Simulation summary

With DFT-PBE, we obtain for ZnCdSiS4 in Imma a crystallographic density Dx of 3.981 g/cm3, a mean nearest-neighbour distance of 2.379 angstrom, a lattice parameter a of 7.236 angstrom, a lattice constant b of 7.294 angstrom, a lattice parameter c of 10.56 angstrom and a mean bond length at the Si site for 6-fold coordination of 2.374 angstrom.

With DFT-PBEsol, we obtain for Al substituting for Ge (site 2 of 2) in a sheet of GeAsSe (1 in 8) (remark: doubtful: the moment doesn't fit the electron count, so bands are partly filled on this k-mesh) a net spin magnetic moment per cell of 0.546 μB and a maximum atom-resolved spin moment of 0.033 μB.

Calculations on Ga substituting for Si in ZnAl2SiO6 in P-3m1 (1 in 4) with PBE+D3(BJ) yield a calculated max. energy gap near EF of 2.420 eV and a calculated energy separation between the highest filled and lowest empty states of 0.000 eV.

With HSE06@PBE, we obtain for a free-standing 2D crystal of rhombohedral molybdenum disulfide (1 layer) a calculated Eg^dir of 2.301 eV.

With DFT (LDA), we obtain for scandium aluminate in R3c a direction-averaged hole mass mh (harmonic mean) of 1.074 m0.

Calculations on the (001) face of Bi2Sn2Ni3 in C2/m (5.2 Å film) with DFT-PBEsol yield a surface energy σ of 0.71 J m-2.

With DFT-r2SCAN, we obtain for TaGe2Sb in R3m a density of states within about 0.2 eV of the Fermi energy of 0.518 states/eV per atom and a mean Fermi speed of 3.894 10⁵ m/s.

Calculations on As substituting for S (next to 1 Cd and 3 Hg) in CdHgS2 in R3m (1 in 14) with DFT-r2SCAN yield an energy of substitution of 1.70 eV.

With LDA (VWN), we obtain for GeBi2Se2Te2 in R3m a calculated Eg^dir of 0.382 eV.

With DFT-r2SCAN, we obtain for the (001) surface of anatase HfO2 in I41/amd (13.1 Å film) (remark: doubtful: it includes the strain energy of another functional's geometry) a surface energy σ of 1.44 J m-2.

Calculations on the (0001) face of alpha-zirconium in P63/mmc (10.3 Å film) with DFT-PBEsol yield a calculated electronic band gap of 0.00 eV. Experiment gives bulk Zr (hexagonal, P63/mmc) a band gap of 0 eV (a metal, no gap).

With MACE-MPA-0 (machine-learned potential), we obtain for a Cu atom occupying a Ni lattice site in MgCu2-type Ni2Sc (1 in 16) an energy of substitution of 0.36 eV.